Simulation summary

- InGaZnO4 (P2/m), Sc on Ga's site, with its cations ordered, in its lowest form at each charge: r2SCAN (remark: not checked against measurements) minimum principal component of the elastic dipole tensor for q = 0 (positive = expansive) 5.1 eV, second-largest principal component of the elastic dipole tensor for charge state 0 (positive if the defect expands the lattice) 7.0 eV, elastic dipole tensor, max. principal value (q = 0, > 0 for expansion) 7.2 eV
- amorphous SiO₂ surface model (OH coverage = 4.1 nm⁻²), band of the antisymmetric C-H stretch of CH3 bonded to N (the 3rd highest in wavenumber of 3 such; 2 modes per cell) at the reacting site after the step O-H* + O-Hf(C5H5)(NMe2)2* → (O)2Hf(C5H5)(NMe2)* + HNMe2 (earlier: HfCp(NMe2)3 binds at O-H and loses NMe2 as HNMe2), 1.5 nm² cell: r²SCAN+rVV10 (remark: such values missed their lab check in r2SCAN+rVV10; one small patch, and a learned potential made the glass; the product may have lower forms) lowest harmonic frequency in the band 3012 cm-1, position of the band's highest-lying mode in the harmonic approximation 3019 cm-1